Calculated properties

When RuCp2 adsorbed on fluorinated bixbyite Y2O3(111), with 3.1 bridging F per nm² (not dissociated, surface concentration 0.52E14 cm-2) is calculated with r2SCAN+rVV10, the shortest bond from adsorbate C to surface Y is 3.02 Å, the largest Ru-C bond length change upon adsorption is -0.010 Å and the largest Δr(C–C) upon adsorption is 0.010 Å.